Mg14Ti7O12N9 in P-3m1, wavelength: 555, thickness: 200
functional: PBEsol, for the best-conducting or the mean polarisation
remark: above a zero of ε1 at 1.50 eV that is too damped to count
Epl of the lowest plasmon mode (best-conducting or average polarization): 16.85 eV

Nd3Th4N7 in R3
functional: r2SCAN, for the best-conducting or the mean polarisation
Epl of the lowest plasmon mode (best-conducting or average polarization): 2.11 eV

ScTa2C3 in Immm
functional: r2SCAN, for the best-conducting or the mean polarisation
remark: above a zero of ε1 at 1.54 eV that is too damped to count
Epl of the lowest plasmon mode (best-conducting or average polarization): 18.23 eV

Sc2Zr3N4 in P-3m1
functional: r2SCAN, for the best-conducting or the mean polarisation
remark: above a zero of ε1 at 0.38 eV that is too damped to count
Epl of the lowest plasmon mode (best-conducting or average polarization): 14.71 eV

Ba3LaZr2Ti2N8 in Pm
functional: r2SCAN+rVV10, for the best-conducting or the mean polarisation
Epl of the lowest plasmon mode (best-conducting or average polarization): 1.07 eV

Cd2B9N9 in P2/m, wavelength: 633, thickness: 10
functional: r2SCAN, for the best-conducting or the mean polarisation
Epl of the lowest plasmon mode (best-conducting or average polarization): 2.69 eV

Ta2Zn3Al14Ge in P4/nmm
functional: r2SCAN, for the best-conducting or the mean polarisation
Epl of the lowest plasmon mode (best-conducting or average polarization): 16.70 eV

Nd14Cu2P6S7 in P6_3/mmc
functional: r2SCAN, for the best-conducting or the mean polarisation
Epl of the lowest plasmon mode (best-conducting or average polarization): 1.86 eV

Sc6SeS4 in C2/m
functional: r2SCAN, for the best-conducting or the mean polarisation
remark: above a zero of ε1 at 0.65 eV that is too damped to count
Epl of the lowest plasmon mode (best-conducting or average polarization): 18.85 eV

Ag3In8Ga in I4/mmm
functional: r2SCAN, for the best-conducting or the mean polarisation
Epl of the lowest plasmon mode (best-conducting or average polarization): 10.64 eV

LiMgGa in Pnma
functional: r2SCAN, for the best-conducting or the mean polarisation
Epl of the lowest plasmon mode (best-conducting or average polarization): 12.56 eV

ScS in P6_3/mmc
functional: r2SCAN+rVV10, for the best-conducting or the mean polarisation
Epl of the lowest plasmon mode (best-conducting or average polarization): 2.91 eV

Cu22OTe16 in Cm, wavelength: 633, thickness: 10
functional: r2SCAN, for the best-conducting or the mean polarisation
remark: above a zero of ε1 at 1.86 eV that is too damped to count
Epl of the lowest plasmon mode (best-conducting or average polarization): 15.64 eV

ZnHf4S8 in F-43m
functional: r2SCAN+rVV10, for the best-conducting or the mean polarisation
remark: above a zero of ε1 at 1.36 eV that is too damped to count
Epl of the lowest plasmon mode (best-conducting or average polarization): 20.12 eV

Fe3Al4Ti9N16 in P3m1, wavelength: 555, thickness: 200
functional: r2SCAN, for the best-conducting or the mean polarisation
remark: above a zero of ε1 at 2.07 eV that is too damped to count
Epl of the lowest plasmon mode (best-conducting or average polarization): 17.01 eV

SrSc4O6 in Cmcm
functional: r2SCAN, for the best-conducting or the mean polarisation
Epl of the lowest plasmon mode (best-conducting or average polarization): 2.28 eV

Cu2In6O5Br5 in Pmmn
functional: r2SCAN, for the best-conducting or the mean polarisation
Epl of the lowest plasmon mode (best-conducting or average polarization): 1.65 eV

HfTaN2 in R-3m
functional: r2SCAN, for the best-conducting or the mean polarisation
Epl of the lowest plasmon mode (best-conducting or average polarization): 4.14 eV

Li22Cu7Ge7Te4 in R3m
functional: r2SCAN+rVV10, for the best-conducting or the mean polarisation
Epl of the lowest plasmon mode (best-conducting or average polarization): 2.04 eV

CaAlSi in Pnma
functional: r2SCAN, for the best-conducting or the mean polarisation
remark: above a zero of ε1 at 1.36 eV that is too damped to count
Epl of the lowest plasmon mode (best-conducting or average polarization): 14.17 eV

Li3Ti4O8 in P-4m2, wavelength: 555, thickness: 200
functional: PBEsol, for the best-conducting or the mean polarisation
Epl of the lowest plasmon mode (best-conducting or average polarization): 2.05 eV

BaCuSbH in P4/nmm
functional: r2SCAN+rVV10, for the best-conducting or the mean polarisation
Epl of the lowest plasmon mode (best-conducting or average polarization): 1.35 eV

ScTiN2 in P4/nmm
functional: r2SCAN+rVV10, for the best-conducting or the mean polarisation
Epl of the lowest plasmon mode (best-conducting or average polarization): 1.90 eV

MgNiSi in Pnma
functional: r2SCAN, for the best-conducting or the mean polarisation
remark: above a zero of ε1 at 2.61 eV that is too damped to count
Epl of the lowest plasmon mode (best-conducting or average polarization): 17.32 eV

HfTaC2 in R-3m
functional: r2SCAN, for the best-conducting or the mean polarisation
remark: above a zero of ε1 at 1.97 eV that is too damped to count
Epl of the lowest plasmon mode (best-conducting or average polarization): 22.50 eV

Cu5Be5Zn2 in P4mm
functional: r2SCAN, for the best-conducting or the mean polarisation
Epl of the lowest plasmon mode (best-conducting or average polarization): 16.63 eV

Rb7Na6Cu30Au14 in P4/mmm, wavelength: 633, thickness: 10
functional: r2SCAN, for the best-conducting or the mean polarisation
Epl of the lowest plasmon mode (best-conducting or average polarization): 1.62 eV

YSiS in P3m1, wavelength: 633, thickness: 10
functional: PBEsol, for the best-conducting or the mean polarisation
Epl of the lowest plasmon mode (best-conducting or average polarization): 1.83 eV

Ca3YO4 in I4/mmm
functional: r2SCAN, for the best-conducting or the mean polarisation
Epl of the lowest plasmon mode (best-conducting or average polarization): 2.28 eV

Li5Mg5Ga2 in C2/m
functional: r2SCAN, for the best-conducting or the mean polarisation
Epl of the lowest plasmon mode (best-conducting or average polarization): 11.34 eV

Cs2Au3 in Immm
functional: r2SCAN, for the best-conducting or the mean polarisation
Epl of the lowest plasmon mode (best-conducting or average polarization): 1.59 eV

BaMg2Cd4 in I4/mmm
functional: r2SCAN, for the best-conducting or the mean polarisation
Epl of the lowest plasmon mode (best-conducting or average polarization): 8.70 eV